AgZnGaTe3 (Cm), (010) face, thickness t = 10.8 Å | HSE06 | CBM depth below vacuum: 3.6 eV
HfZrCS (P-6m2) | HSE06 | electronic density of states near the Fermi level (within about 0.4 eV): 0.177 states/eV per atom
BaNbNiAs2 (I-4m2), neutral Ni self-interstitial, 25-atom supercell, referenced to the pure elements | r2SCAN | formation energy: -0.2 eV
Ta3Nb4Fe (P4/mmm), neutral vacancy on the Ta sublattice (14-fold site), 32 atoms per supercell | PBEsol (remark: doubtful) | total spin moment per cell: 2.599 μB